r2SCAN-L run on W2Ir5Pt (space group Amm2), neutral W vacancy (site 2 of 2), 32-atom cell, from the pure elements (remark: doubtful: it includes the strain energy of another functional's geometry) finished: formation enthalpy = 1.5 eV
vdW-DF-cx run on La5Ga2 (space group C2/c) (remark: doubtful: it includes the strain energy of another functional's geometry) finished: E_form = -0.3 eV/atom
DFT (PBEsol) run on scandium manganese lead silicide (Sc2Mn2PbSi) (space group No. 74) finished: formation energy referenced to the P4/nmm phases of ScMnPb and ScMnSi = 64.35 meV per atom, νH = 0.299, polycrystalline longitudinal sound velocity = 4.967 km/s, isotropic aggregate VS = 2.659 km/s, θD from elastic constants = 339.7 K
DFT (PBEsol) run on intermetallic Zr2Co2Al(100) slab (space group No. 71), 8.0 Å slab finished: density of states N(E) averaged over approximately EF ± 0.2 eV = 1.015 states/eV per atom
v2-sregTM run on intermetallic Ta8Pt(001) slab (space group No. 69), 13.6 Å slab finished: WF = 4.8 eV
DFT (r2SCAN) run on Ba2SiTe4 (space group No. 11), La-for-Ba substitution (site 2 of 2), sublattice concentration 1/8 finished: b-axis length = 7.634 angstrom, avg. dopant–NN distance (6 neighbors) = 3.391 angstrom, change in cell volume per atom = -1.936 %
r2SCAN+rVV10 run on magnesium cadmium mercury telluride (MgCd3Hg3Te7) (space group No. 8), Sb-for-Te substitution (site 2 of 7), sublattice concentration 1/21 finished: theoretical gap between the highest occupied and lowest unoccupied levels = 0.000 eV
DFT (PBEsol) run on intermetallic Ta5Pd(110) slab (space group No. 123), 4.6 Å slab finished: WF = 4.7 eV
PBEsol+DMFT run on MgLaNi2Si2 (space group P-3m1), (11-20) surface, 4.1 Å film finished: maximum dynamically screened moment of a d shell in the paramagnetic state = 0.067 μB, maximum short-time (τ = 0) d-shell moment = 0.948 μB, quasiparticle mass renormalization = 1.117
PBEsol+DMFT run on PbSb2O6-type MnSb2O6(11-20) slab, 10.4 Å slab finished: maximum dynamically screened moment of a d shell in the paramagnetic state = 4.869 μB, maximum short-time (τ = 0) d-shell moment = 4.882 μB
DFT (PBEsol) run on zirconium tungsten nitride (ZrWN2) (space group No. 174) finished: E_form = -1.2 eV/atom
hybrid DFT (HSE06) run on LiAgPbMnCl6 (space group R3) finished: atomic volume = 26 A^3/atom
hybrid DFT (HSE06) run on Hf3Rh2PdGaAl2 (space group No. 8), Mn-for-Rh substitution, sublattice concentration 1/6 (remark: doubtful: the run may have ended in a false, metastable or unconverged electronic or spin state) finished: energy of substitution = 3.9 eV
hybrid DFT (HSE06) run on indium aluminum arsenide (In2AlAs3) (space group No. 5), (100) face, 6.3 Å slab finished: IP = 5.5 eV
MACE-MPA-0 (machine-learned potential) run on NbWCr2 (space group P4/mmm), neutral Cr vacancy, 32-atom cell, from the pure elements finished: formation enthalpy = 2.4 eV
DFT (r2SCAN) run on ordered In0.5Ga0.5AlS3 (space group No. 146), Hg-for-Al substitution (site 1 of 2), sublattice concentration 1/6 finished: M_tot per cell = 1 μB, largest single-site spin moment (m_max) = 0.092 μB
DFT (LDA) run on B2 PdCu (space group No. 221) finished: density of states N(E) averaged over approximately EF ± 0.4 eV = 1.090 states/eV per atom
hybrid DFT (HSE06) run on intermetallic Ti4CuAl3(11-20) slab (space group No. 160), 5.7 Å slab (remark: doubtful: the cells may differ in a second way, such as a distortion that only some of them made, so their differences needn't come from the stated change) finished: density of states N(E) averaged over approximately EF ± 0.2 eV = 0.425 states/eV per atom
MACE-MPA-0 (machine-learned potential) run on cobalt manganese sulfide (CoMnS3) (space group No. 11) finished: E_form = -0.5 eV/atom
DFT (PBEsol) run on intermetallic SrMgTiPt2(100) slab (space group No. 119), 4.3 Å slab finished: theoretical bandgap = 0.0 eV
SCAN+rVV10 run on intermetallic PtPd6Au2(001) slab (space group No. 12), 15.8 Å slab finished: WF = 5.3 eV
DFT (LDA) run on Sn3GeSi8 (space group No. 156), neutral Si vacancy (site 3 of 8), 48-atom supercell, elemental reference states (remark: doubtful: it includes the strain energy of another functional's geometry) finished: formation enthalpy = 1.7 eV
DFT (r2SCAN) run on ordered Cd0.6Zn0.4S0.2Se0.8(11-20) slab (space group No. 160), 8.3 Å slab finished: electron affinity χ = 4.0 eV
r2SCAN+SOC run on ordered Ba1.5Sr1.5Mg (space group No. 71) finished: density of states N(E) averaged over approximately EF ± 0.2 eV = 1.090 states/eV per atom